## amorphous InGaZnO4 (a-InGaZnO4), In atom (bonded to 6 O at 2.09 to 2.37 Å), sample 4, generated by quenching, no defect introduced
LAK on r²SCAN geometries results
remark: such values missed their lab check, which had only other elements; a learned potential made the glass
quadrupole coupling C_Q of ¹¹⁵In: 228 MHz

## amorphous SiO2 with 4.1 OH per nm², reaction O-H* + Hf(NMe2)4 → O-Hf(NMe2)3* + HNMe2 (Hf(NMe2)4 = tetrakis(dimethylamido)hafnium) at a full inhibitor layer of HCOOH (bound by HCOOH + OH* → CHO2* + H2O; 4.1 per nm²), less one molecule per cell,, 1.45 nm² cell
optB88-vdW//r²SCAN+rVV10 results
remark: not checked against measurements; from a constrained structure, not a true saddle; one patch of a glass that a learned potential made; the slab has a lower form
transition-state energy (relative to the separated reactants): -1.20 eV
activation barrier (from the adsorbed state): 0.03 eV

## monoclinic hafnium dioxide, F_O-H_i pair, charge +1, spin 1/2, on the O site with 3 Hf at a mean 2.08 Å, about C1 symmetry, nucleus: Hf with 7 O at 2.06 to 2.25 Å, 3.2 Å from the atom with the most spin
HSE06 results
remark: this charge is never the stable one
net spin on the atom (in its Voronoi cell): 0.156 electrons
net s spin on the atom (in its PAW sphere): 0.001 electrons
net p spin on the atom (in its PAW sphere): 0.002 electrons
net d spin on the atom (in its PAW sphere): 0.129 electrons

## bare Mo(110), ordered monolayer of the thiol C12H26S (R-SH → RS* + ½ H2, R = dodecyl), 4.77 molecules per nm², 1 per cell
optB88-vdW on rev-vdW-DF2 geometries results
remark: this kind of calculation missed its lab check; such changes were mostly too negative; noisy by about 0.05 eV
change in work function on coating: -1.99 eV

## tetragonal (P42/nmc) phase of ZrO2 doped with Sr on 3.12% of cation sites, with 1.56% of the O sites vacant for charge compensation, epitaxially strained to the (001) plane of the polar phase at 0% biaxial strain, in its own lowest-energy orientation, single Zr31SrO63 SQS
r²SCAN+rVV10 results
remark: not checked against measurements
mean optical permittivity: 5.01

## slab of Si(110) whose top-layer atoms are each capped with one H, etch step (*Si)(*SiH)2SiH + HCl(g) → (*Si)(*SiH)2SiCl + H2(g) (HCl replacing H), supercell cross-section 1.25 nm²
HSE06-D3(BJ)//r²SCAN+rVV10 with a ωB97M-V cluster correction results
remark: r2SCAN+rVV10 missed its lab check on barriers; includes a rearrangement after desorption
overall barrier (largest rise from any state to a later one, desorption included): 1.55 eV

## coherently strained Mg film on bare MgO(100)
rev-vdW-DF2 results
remark: the same calculation in r2SCAN+rVV10 missed its lab check on wetting
energy per atom to add monolayer 1 from the unstrained bulk metal (negative if it wets): 0.41 eV
energy per atom to add monolayer 2 from the unstrained bulk metal: 0.13 eV
energy per atom to add monolayer 3 from the unstrained bulk metal: 0.06 eV
change in surface energy from the first monolayer, against the bulk metal: 0.74 J/m²
binding energy per atom of the first monolayer against free atoms (positive if bound): 0.97 eV

## 4H-SiC(000-1), with one H on each top C atom, band of the C-H stretch of CH bonded to three Si (12 modes per cell), 1.0 nm² cell
GGA-PBEsol results
mean length of the stretching bonds: 1.111 Å

## bare Ru(0001), (1-ethyl-1,4-cyclohexadiene)(ethylbenzene)ruthenium adsorbed on a full inhibitor layer of pyridine (bound by pyridine → pyridine*; 2.5 per nm²), less one molecule per cell,, 1.57 nm² cell, gas at 10 Pa
transition-state theory on rev-vdW-DF2//r²SCAN+rVV10 results
remark: not checked against measurements; with estimated vibrations
log10 of the equilibrium fractional coverage by the intact molecule, ignoring reactions (250 °C): -1.7

## alpha-Al2O3 in R-3c, P on Al's site, charge -2, P relaxed off the site, no free-carrier scattering, averaged over directions
PBEsol (partly with r²SCAN force constants) + T-matrix and Boltzmann transport results
remark: the same calculation in r2SCAN missed its lab check on dopants that give free carriers; the defect's scattering is probably a little low
lattice thermal conductivity at 300 K (1e17 defects/cm³): 36.4 W/(m K)
lattice thermal conductivity at 300 K (1e18 defects/cm³): 36.2 W/(m K)
lattice thermal conductivity at 300 K (1e19 defects/cm³): 34.5 W/(m K)
lattice thermal conductivity at 300 K (1e20 defects/cm³): 25.5 W/(m K)
lattice thermal conductivity at 300 K (1e21 defects/cm³): 12.2 W/(m K)

## reaction [Ni(C3H4N2)(H2O)5]²⁺ + C3H4N2 ⇌ [Ni(C3H4N2)2(H2O)4]²⁺ + H2O in aqueous solution, ligand, in any protonation state: imidazole
ωB97M-V/SMD//B3LYP-D4 with no outer waters results
remark: this method missed its lab check; the method's mean absolute error on like measurements is 8.1 log units
log10 of the binding constant at 25 °C: 3.2
standard Gibbs energy of reaction at 25 °C: -18.4 kJ/mol

## reaction Ti(CH3CH(CH3)O)N* + H* → TiN* + CH3CH(CH3)OH* on N/Ti-terminated TiN(100)
harmonic transition-state theory on RPBE//rev-vdW-DF2 results
remark: the saddle is only one stage's, and another may be higher; DFT didn't follow the whole path
log10 of the forward rate constant in s⁻¹ (200 °C, per site at unit coverages): -4.5
log10 of the forward rate constant in s⁻¹ (300 °C, per site at unit coverages): -1.3
log10 of the forward rate constant in s⁻¹ (400 °C, per site at unit coverages): 1.0
log10 of the backward rate constant in s⁻¹ (300 °C, per site at unit coverages): 11.0

## clean (010) face of orthorhombic NiSi (Pnma, shortest axis b), Si atom (bonded to 2 H and 2 N, and to 2 Ni of the surface) of intact adsorbed SiH2(NMe2)2, at a coverage of 0.89/nm²
r²SCAN+rVV10 results
remark: the thin slab distorts; the surface is metastable, as it has a lower form
shortest bond length Si-H: 1.65 Å
longest bond length Si-H: 1.68 Å
shortest bond length Si-N: 1.70 Å
longest bond length Si-N: 1.90 Å
shortest bond length Si-Ni (to the surface): 2.22 Å
longest bond length Si-Ni (to the surface): 2.28 Å

## Σ41 (443)[1-10] symmetric tilt grain boundary in bcc W
LAK + Landauer transport results
remark: the same calculation in r2SCAN missed its lab check
specific resistance: 2.25 fΩ m²
mean electron reflection probability: 62.3 %
Landauer conductance per area: 0.2770 ×10¹⁵ S/m²

## gas-phase reaction [Y(OiPr)3]2 → 2 Y(OiPr)3
a collision-limit estimate on ωB97M(2)//PBE0-D3(BJ) results
remark: not checked against measurements
log10 of an upper bound on the high-pressure rate constant in s⁻¹ (200 °C): -8.4
log10 of an upper bound on the high-pressure rate constant in s⁻¹ (300 °C): -2.8
log10 of an upper bound on the high-pressure rate constant in s⁻¹ (400 °C): 1.1

## SiH3 adsorbed on Si-terminated IrSi(011) (axes b < a < c)
r²SCAN+rVV10//rev-vdW-DF2 results
remark: the same calculation in rev-vdW-DF2 missed its lab check; some starts fell apart, so it may be short-lived
formation energy (against SiH4(g) and H2(g)): -1.68 eV